Computed values

With PBEsol, we obtain for AsCa₂K₂Sb in No. 99 a heat of formation of -0.9 eV atom⁻¹.
With PBE, we obtain for intermetallic ZrAu₂ in No. 139 a heat of formation of -0.6 eV atom⁻¹.
Calculations on GeO₄Si in No. 65 with SevenNet-l3i5 (machine-learned potential) yield a heat of formation of -2.1 eV atom⁻¹.
With PBEsol, we obtain for NbO₆SbSr₂ in No. 87 a heat of formation of -2.5 eV atom⁻¹.